Crystal & Symmetry & System & Functional & Remark & Result \\
\hline
Tm3O4F & R-3m & - & r2SCAN, harmonic & - & frequency of the lowest-lying optic mode at the Brillouin-zone centre (r²SCAN, imaginary taken as negative) 53 cm⁻¹; largest vibrational wavenumber at the Brillouin-zone centre (r2SCAN, LO shift omitted) 569 cm⁻¹; ω_min at cell-doubling q-points (r2SCAN, negative if imaginary) 29 cm⁻¹; wavenumber of the largest imaginary mode at the r²SCAN level (written as negative, 0 if absent) 0 cm⁻¹; maximum phonon frequency (r2SCAN) 631 cm⁻¹; average phonon frequency (r2SCAN) 307 cm⁻¹ \\
Cd2Se3S & P21 & temperature: 300 & r2SCAN+rVV10 & - & c-axis lattice thermal conductivity at room temperature from the Boltzmann transport equation with r2SCAN 1.65 W/m-K \\
Ru4Te7Se & R3 & wavelength: 670, thickness: 2500, diameter: 30, bias: 5, gap: HSE06, bands: semilocal, shift: 0.13 & a photodiode's simulation (drift-diffusion from r2SCAN and HSE06, with an input set by hand) & with an input set by hand & bandwidth (BW) as a photodiode 7.30 GHz; quantum efficiency under 670 nm illumination 98 %; η × f_3dB 7.16 GHz; saturation photocurrent density 1651.0 A/cm² \\
CoPt2 & Immm & - & r2SCAN & - & net magnetic moment μ 0.92 μB/atom \\
MnTiN2 & P2/c & - & r2SCAN & - & shear modulus G 98 GPa; Young's modulus (Y) 252 GPa \\
Cu6HfWTe8 & F-43m & - & HSE06 & - & bandgap calculated with spin–orbit coupling (SOC) 1.14 eV; ρ 6.70 g/cm3; E_hull (compound itself excluded from the hull) -7 meV/atom \\
Mg4NiO5 & R-3m & - & r2SCAN+U & - & shear modulus G 129 GPa; Young's modulus (Y) 312 GPa \\
Li2Ca3Pr3Zn4 & P4/mmm & - & r2SCAN & - & cell volume per atom 27.1 Å^3/atom \\